| formula | symmetry | system | method | remark | total magnetic moment per cell [Bohr magnetons] | highest spin moment of any atom [Bohr magnetons] |
|---|---|---|---|---|---|---|
| Ba3Hf2MnO9 | P-3m1 | neutral Hf vacancy, 30-atom cell | BEEF-vdW | doubtful | 1.974 | 2.430 |